formula  system  functional  remark  log10 of the rate constant from the adsorbed state in s⁻¹ at 250 °C
a-SiO₂ (4.1 OH/nm²)  reaction O-[C3H9Si]* + HfCpCl3 → O-Hf(C5H5)Cl2* + [C3H9Si]Cl (HfCpCl3 = trichloro(cyclopentadienyl)hafnium) at a full inhibitor layer of (dimethylamino)trimethylsilane (bound by SiMe3(NMe2) + H* → SiC3H9* + C2H7N; 2.8 per nm²), less one molecule per cell,, 1.45 nm² supercell, gas pressure 10 Pa  transition-state theory on optB88-vdW//r2SCAN+rVV10  not checked against measurements; one patch of a glass that a learned potential made; the slab has a lower form; with estimated vibrations  -6.6